Computed values

With PBE, we obtain for TiCrN2 (space group P4/mmm, No. 123) a density of states within about 0.2 eV of the Fermi level of 0.352 states/eV per atom, a mean Fermi velocity of 5.369 10⁵ m/s, a spin polarisation near the Fermi level of -10.56 % and a largest spin moment on one atom of 2.152 μB.
Calculations on sudburyite (PdSb) (space group P63/mmc) with PBEsol yield a density of states within about 0.2 eV of the Fermi level of 0.466 states/eV per atom.
Calculations on a (11-20)-oriented surface of TaSiC2 (space group R3m, No. 160) (4.8-Å-thick slab) with PBEsol yield a density of states within about 0.2 eV of the Fermi level of 0.283 states/eV per atom.
Calculations on a 2D sheet of yttrium monochloride (YCl) (space group R-3m, No. 166) (number of layers: 2) with LDA (VWN)+SOC yield a density of states within about 0.2 eV of the Fermi level of 1.736 states/eV per atom.
Calculations on the (100) surface of Ni2InBi (space group Pmn21) (4.0 Å film) with PBEsol yield a density of states within about 0.2 eV of the Fermi level of 0.798 states/eV per atom.
Calculations on Mn3Ge (space group P6_3/mmc, No. 194) with PBEsol yield a density of states within about 0.2 eV of the Fermi level of 1.152 states/eV per atom, a spin polarisation near the Fermi level of 46.71 % and a largest spin moment on one atom of 1.421 μB. As measured, it has an ordered moment of 2.4 μB (D0_19, for Mn, 77 K, composition Mn3.4Ge).
Calculations on a (110)-oriented slab of MnRh (thickness ~8 Å, Fe replacing the outermost Mn atoms) with revPBE yield a density of states within about 0.2 eV of the Fermi level of 1.032 states/eV per atom, a spin polarisation near the Fermi level of 26.43 % and a largest spin moment on one atom of 3.260 μB.
With optB86b-vdW, we obtain for AgAl5 (space group C2/m, No. 12) a density of states within about 0.2 eV of the Fermi level of 0.357 states/eV per atom.
With PBE, we obtain for a (1 1 0)-oriented surface of PdAu (space group Pm-3m, No. 221) (9.1-Å-thick slab) (remark: doubtful) a density of states within about 0.2 eV of the Fermi level of 0.789 states/eV per atom.
With PBEsol, we obtain for AgInSn (space group Cm) a density of states within about 0.2 eV of the Fermi level of 0.420 states/eV per atom.
With PBE, we obtain for a (0 1 0)-oriented surface of Ti5Nb (space group Cm, No. 8) (4.3-Å-thick slab) a density of states within about 0.2 eV of the Fermi level of 1.843 states/eV per atom.
With PBEsol, we obtain for a (0 0 1)-oriented surface of eta-AuSn4 (space group Ccce, No. 68) (9.8-Å-thick slab) a density of states within about 0.2 eV of the Fermi level of 0.484 states/eV per atom.
With PBEsol, we obtain for a (1 1 0)-oriented surface of YInN2 (space group P4/mmm, No. 123) (9.5-Å-thick slab) a density of states within about 0.2 eV of the Fermi level of 0.052 states/eV per atom.
Calculations on a (0 1 0)-oriented surface of NbSn2 (space group Fddd, No. 70) (7.4-Å-thick slab) with PBE yield a density of states within about 0.2 eV of the Fermi level of 0.739 states/eV per atom.
Calculations on the (100) surface of C49 TiSi2 (space group Cmcm) (3.5 Å film) with PBEsol yield a density of states within about 0.2 eV of the Fermi level of 1.256 states/eV per atom.
With PBE+D3(BJ), we obtain for a 2D sheet of niobium disulfide (NbS2) (space group P6_3/mmc, No. 194) (number of layers: 2) a density of states within about 0.2 eV of the Fermi level of 0.835 states/eV per atom.